DFT-r2SCAN predicts that Ge₅S₃Te₂ in C2/m (remark: doubtful: the gap is so narrow that the bands may be inverted) has a directionally averaged hole effective mass (harmonic mean) of 0.044 m_0.
rVV10 gives ZnVBr₄ in C2/m (remark: not the ground state) a directionally averaged hole effective mass (harmonic mean) of 1.671 m_0, a polycrystalline shear modulus in the Voigt-Reuss-Hill approximation of 12.90 GPa, an E_Hill of 33.29 GPa, a largest single-site spin moment (m_max) of 2.607 μB and an isotropic Poisson ratio (VRH) of 0.290.